InAlN<sub>2</sub> in Pna2<sub>1</sub>, In vacancy; the study of a defect (r²SCAN, against HSE06's band edges, with one trapped carrier's self-interaction removed); formation energy of the defect with the Fermi level at mid-gap, under growth conditions that favour it: 6.12 eV
Eu<sub>2</sub>Ni<sub>2</sub>Hg in Cmmm; r2SCAN (remark: the magnetic order is undecided); maximum local magnetic moment: 6.78 Bohr magnetons; magnetic polarization J: 1.48 T; absolute spin polarisation at the Fermi level: 46 %; energy change from FM to the most stable non-FM ordering: 1 meV per magnetic atom
BaBe(PO<sub>4</sub>)F in Cc; G₀W₀@r²SCAN; theoretical difference between the direct and fundamental G0W0 band gaps without excitonic effects: 0.24 eV
MgHfBr<sub>6</sub>(0001) surface in P-31c; r²SCAN+rVV10; ionization potential (IP): 7.56 eV
Sc<sub>5</sub>Zr<sub>4</sub>N<sub>10</sub> in C2/m; r2SCAN; surface energy γ of the lowest-energy face in its most stable termination: 1.31 J/m^2; work function Φ for the most stable facet and termination: 2.84 eV
Tl<sub>2</sub>Ge<sub>2</sub>Se<sub>5</sub> in C2/c; r²SCAN+rVV10; magnetization M: 0.00 μ_B/atom
Cu<sub>2</sub>ZnSiTe<sub>2</sub>S<sub>2</sub> in C2; derived from a search for surface states (r²SCAN) (remark: a learned potential puts a cut that couldn't be used 0.09 J/m² lower); surface-to-bulk band gap ratio (semilocal DFT): 40 %
delta-hafnium nitride(100) surface; the study of adsorption in HSE06+D4 (starting from r²SCAN's structures); CO adsorption energy (HSE06+D4): -1.298 eV
Pd5TlS in P4/mmm, (112) surface; r2SCAN; surface energy: 0.96 J/m^2
Hf<sub>6</sub>PtAl<sub>2</sub> in P-62m; r2SCAN; bulk modulus: 130 GPa
nickel phosphate in Cmce; r²SCAN+U (remark: the magnetic order is undecided); maximum local magnetic moment: 1.72 Bohr magnetons; magnetic polarization J: 0.19 T; energy change from FM to the most stable non-FM ordering: -3 meV per magnetic atom
thortveitite-type scandium pyrogermanate; r2SCAN; energy gain upon hole self-trapping: 1.42 eV; depth of the in-gap state of the self-trapped hole: 3.13 eV
Na<sub>2</sub>PbNiO<sub>4</sub> in P2/m; r2SCAN; magnetization M: 0.00 μ_B/atom
ThCr2Si2-type BaCo2As2 in I4/mmm; r²SCAN+rVV10; magnetization M: 0.00 μ_B/atom
rock-salt CaO in Fm-3m; r²SCAN, without spin-orbit coupling, averaged at 300 K, over all directions; mean hole effective mass m<sub>h</sub>*: 1.41 mₑ
stannite copper cadmium tin sulfide in I-42m; HSE06; theoretical smallest direct gap: 1.09 eV [expt.: band gap = 1.39 eV (tetragonal)]
ZnSnAsP(110) surface in I2<sub>1</sub>2<sub>1</sub>2<sub>1</sub>; r²SCAN+rVV10; χ (semilocal DFT): 4.38 eV; ionization potential (semilocal DFT): 5.17 eV
Ga4Al2O9 in C2/m; the Bethe-Salpeter equation (on r²SCAN's bands); BSE binding energy of the lowest singlet exciton: 0.340 eV; E(first bright exciton) − E(S<sub>1</sub>): 0.000 meV; splitting between the lowest singlet and the first non-dark singlet: 0.000 meV; first bright exciton's total oscillator strength: 0.57 per nm³; oscillator strength of the first bright exciton along its strongest polarization direction: 1.7 per nm³
ZnIn<sub>2</sub>SnO<sub>6</sub> in Ibca, carriers: electrons; HSE06 (remark: or more); smallest HSE06 direct gap between the first and second conduction bands near the band edge: 3 eV
TiFe2Al5 in I4/mmm, (112) surface; r2SCAN; surface energy: 1.72 J/m^2
K<sub>3</sub>Sb<sub>2</sub>Cl<sub>9</sub> in Pnma; r²SCAN+rVV10; formation energy: -1.62 eV atom⁻¹
MgAl2GeN4 in Pmn21; r²SCAN+rVV10; formation energy: -1.23 eV atom⁻¹
KCu<sub>2</sub>Se<sub>2</sub> in I4/mmm; r²SCAN+rVV10; bulk modulus: 42 GPa
Sc<sub>2</sub>CF<sub>2</sub> in P-3m1; r²SCAN+rVV10; rigidity modulus: 64 GPa; E-modulus: 155 GPa